r2SCAN+rVV10 gives cubic CoAl (110)/hexagonal PdTe (10-10) a work of separation per unit area of 2.35 J m-2, a d_min (film–substrate) of 2.42 angstrom and a contact potential difference V_CPD of 0.0199 eV.
r2SCAN+rVV10 predicts that rhombohedral AlF3 (01-12)/trigonal CaZn2As2 (0001) has a work of separation per unit area of 0.303 J m-2, a d_min (film–substrate) of 2.10 angstrom and an interfacial dipole energy of -0.194 eV.